Q: What does RPBE give for the C-doped Σ13 (510)[001] symmetric tilt GB in fcc Cu (1.02 solute atoms per nm²) (remark: the same calculation in r2SCAN missed its lab check)?
A: The ΔE_seg of the lowest-energy segregation site vs. the most stable bulk Cu site (negative = favourable) is -0.75 eV.